{"compound": "AlN(10-10) with 1 ML OH atop surface Al and 1 ML H atop surface N (one per site)", "system": "band of the bend of OH bonded to Al (mixed with the Al-O stretch of OH bonded to Al; 3 modes per cell) at the reacting site before the step O-H* + SiMe3(NMe2) → O-SiMe3* + HNMe2, in-plane cell area of 0.9 nm²", "method": "PBEsol", "remark": "not checked against measurements; rough, from few k-points", "in-plane IR intensity per cell (x + y) [km/mol]": 330}
{"compound": "pristine Cu(110) slab", "system": "band of the symmetric Si-C stretch of CH3 bonded to Si (one mode per cell) at the reacting site after the step SiMe3(NMe2) → SiMe3* + NMe2*, in-plane cell area of 1.1 nm²", "method": "rev-vdW-DF2", "remark": "not checked against measurements; the product may have lower forms", "IR intensity per cell from the dynamic dipole normal to the surface [km/mol]": 6.5}
{"compound": "α-cristobalite SiO2(101) surface with 4.9 single silanol groups per nm²", "system": "band of the Si-O stretch of OH bonded to Si (mixed with the bend of OH bonded to Si; motion of the slab's own bonds; the lower in wavenumber of 2 such; one mode per cell) at the reacting site after the step O-HfCl3* + H2O2 → O-HfCl2(OOH)* + HCl (earlier: HfCl4 binds at O-H and loses Cl as HCl), in-plane cell area of 1.6 nm²", "method": "PBEsol", "remark": "not checked against measurements; the product may have lower forms; rough, from few k-points", "in-plane IR intensity per cell (x + y) [km/mol]": 89}
{"compound": "hydroxylated m-HfO2(-111) surface (OH coverage: 2.3 nm⁻² terminal, 2.3 nm⁻² bridging)", "system": "band of the bend of OH bonded to two Hf (the highest in wavenumber of 4 such; one mode per cell) at the reacting site after the step O-H* + Si(nPr)Cl3 → O-Si(nPr)Cl2* + HCl, in-plane cell area of 1.3 nm²", "method": "PBEsol", "remark": "not checked against measurements; the product may have lower forms", "IR intensity per cell from the dynamic dipole normal to the surface [km/mol]": 1.1}
{"compound": "amorphous InGaZnO4 with 6.9 OH per nm²", "system": "band of the O-H stretch of hydrogen-bonded OH bonded to two Zn (the higher in wavenumber of 2 such; one mode per cell) at the reacting site after the step O-MoO2Cl* + H2O → O-MoO2(OH)* + HCl (earlier: MoO2Cl2 binds at O-H and loses Cl as HCl), 1.2 nm² cell", "method": "PBEsol", "remark": "not checked against measurements; one small patch, and a learned potential made the glass; the product may have lower forms", "IR intensity per cell from the dynamic dipole normal to the surface [km/mol]": 32}
{"compound": "(110)-oriented silicon with hydrogen surface termination outside the reaction site", "system": "band of the bend of H bonded to Ge and Si (the higher in wavenumber of 2 such; one mode per cell) at the reacting site after the step GeH3* → GeH* + H2(g) (at two bonded surface atoms (Si-GeH3 and Si-H)), in-plane cell area of 1.3 nm²", "method": "r2SCAN+rVV10", "remark": "not checked against measurements; the product may have lower forms", "IR intensity per cell from the dynamic dipole normal to the surface [km/mol]": 3.4}
{"compound": "(0001) surface of β-Si3N4 bearing 6.0 NH2 and 6.0 NH per square nanometer", "system": "band of the N-H stretch of weakly hydrogen-bonded NH bonded to Hf and Si (one mode per cell) at the reacting site after the step N-Hf(NH2)(NMe2)2* + NH3 → N-Hf(NH2)2(NMe2)* + HNMe2 (earlier: Hf(NMe2)4 binds at N-H and loses NMe2 as HNMe2, then NH3 replaces the grafted group's NMe2 with NH2, releasing HNMe2), in-plane cell area of 1.5 nm²", "method": "rev-vdW-DF2", "remark": "not checked against measurements; the product may have lower forms", "IR intensity per cell from the dynamic dipole normal to the surface [km/mol]": 1.8}
{"compound": "a-Al2O3 surface at a coverage of 7.2 OH/nm²", "system": "band of the bend of OH bonded to Al (mixed with the antisymmetric Al-O stretch of OH bonded to three Al; the lower in wavenumber of 2 such; one mode per cell) at the reacting site before the step O-H* + HfCl4 → O-HfCl3* + HCl, in-plane cell area of 1.1 nm²", "method": "r2SCAN+rVV10", "remark": "not checked against measurements; one small patch, and a learned potential made the glass; other bonds also changed, which the equation doesn't show; less sure, as it couples to atoms that were held", "IR intensity per cell from the dynamic dipole normal to the surface [km/mol]": 64}
{"compound": "pristine Mo(110) slab", "system": "band of the symmetric C-H stretch of CH3 bonded to Si (one mode per cell) at the reacting site before the step F* + SiMe3* → SiMe3F (earlier: SiMe3F dissociates at its bond to F), in-plane cell area of 1.1 nm²", "method": "rev-vdW-DF2", "remark": "not checked against measurements", "IR intensity per cell from the dynamic dipole normal to the surface [km/mol]": 9.8}
{"compound": "hydroxylated hexagonal La2O3(0001) at a coverage of 10.0 OH per nm²", "system": "band of the O-H stretch of weakly hydrogen-bonded OH bonded to two La (one mode per cell) at the reacting site before the step O-H* + HfCl4 → O-HfCl3* + HCl, in-plane cell area of 1.2 nm²", "method": "PBEsol", "remark": "not checked against measurements; one of several forms of this termination", "IR intensity per cell from the dynamic dipole normal to the surface [km/mol]": 0.1}
{"compound": "bare Ge(001) slab with the (2×1) reconstruction", "system": "band of the wag of PH2 bonded to Ge (one mode per cell) at the reacting site after the step PH3(g) → PH2* + H* (at the two atoms of one dimer (bare Ge and bare Ge)), in-plane cell area of 2.6 nm²", "method": "PBEsol", "remark": "not checked against measurements; the product may have lower forms; rough, from few k-points", "in-plane IR intensity per cell (x + y) [km/mol]": 140}
{"compound": "pristine Ru(0001) slab", "system": "band of the rock of CH3 bonded to N (mixed with the antisymmetric N-C stretch of CH3 bonded to N; the 3rd highest in wavenumber of 3 such; 2 modes per cell) at the reacting site before the step NMe2* → NMe* + CH3* (earlier: NMe2 is adsorbed alone), in-plane cell area of 1.0 nm²", "method": "PBEsol", "remark": "not checked against measurements", "IR intensity per cell from the dynamic dipole normal to the surface [km/mol]": 0.0}